Simulation summary

When Ga2As2Se3Te3 [No. 10] (+1% axial strain in the [010] direction) is calculated with HSE06, the calculated band gap is 0.00 eV. When intermetallic Nb3VCr2Co2 [No. 42] is calculated with HSE12s, the calculated band gap is 0.00 eV. When C20H20F6O4PS12 [No. 2] (-1.5% axial strain in the [010] direction) is calculated with r2SCAN+D3(BJ), the calculated band gap is 0.00 eV. We ran rVV10 on intermetallic NiCuAl [No. 74] (at a pressure of 4.5 GPa) and found that its calculated band gap is 0.00 eV. When Nb10Si6C [No. 162] is calculated with PBEsol, the calculated band gap is 0.00 eV. In the lab, V3Pd (Pm-3n) shows a band gap of 0 eV (A15, a metal, no gap). When A15 V3Pd [No. 223] is calculated with OFR2, the calculated band gap is 0.00 eV. We ran HSE06 on KAuS2O8 [No. 2] and found that its calculated band gap is 3.48 eV. When Y6Al2O [Fm-3m] is calculated with r²SCAN, the calculated band gap is 0.00 eV. We ran HSE06+D3(BJ) on C14H4I6N4 [No. 2] and found that its calculated band gap is 2.25 eV. We ran GW (G0W0@r2SCAN) on SbSe2 [No. 12] ((001)-plane biaxial strain: -1%) and found that its calculated band gap is 1.20 eV. When SrSnSe2 (strontium tin selenide) [No. 123] is calculated with LDA (remark: doubtful: the gap is so narrow that the bands may be crossed or inverted), the calculated band gap is 0.07 eV. When cesium hexafluorobromate(V) (CsBrF6) [No. 166] is calculated with r²SCAN, the calculated band gap is 4.26 eV.